{"formula": "hexagonal InZr₄C₂S", "sg": "P6̄m2", "case": "(112̄0) face, 5.0 Å thick film", "xc": "HISS", "work function [eV]": 3.45}
{"formula": "orthorhombic Ga₃PtRu₂", "sg": "Cmmm", "case": "(100) face, 8.4 Å thick film", "xc": "EV93", "work function [eV]": 4.21}
{"formula": "Ni2AgSn", "case": "(100) film, about 9 Å thick ({0001} on the underlying hexagonal axes), with Ge for the outermost Sn", "xc": "DFT-PBEsol", "work function [eV]": 4.75}
{"formula": "rhombohedral InPdPtLa", "sg": "R3m", "case": "(112̄0) face, 6.9 Å thick film", "xc": "DFT-PBEsol", "work function [eV]": 3.68}
{"formula": "TaNb2", "sg": "Cmmm", "case": "(010) surface, 6.9 Å film", "xc": "SCAN+rVV10", "work function [eV]": 4.82}
{"formula": "rhombohedral Sn₄CuNi₂", "sg": "R3̄m", "case": "(101̄1) face, 7.1 Å thick film", "xc": "hybrid DFT (HSE06)", "work function [eV]": 4.38}
{"formula": "TaRh2", "sg": "Cmmm", "case": "(100) surface, 7.8 Å film", "xc": "DFT (r2SCAN)", "work function [eV]": 4.60}
{"formula": "LaYbO3", "sg": "Pnma", "case": "(100) surface, 9.0 Å film", "xc": "DFT (r2SCAN)", "work function [eV]": 4.81}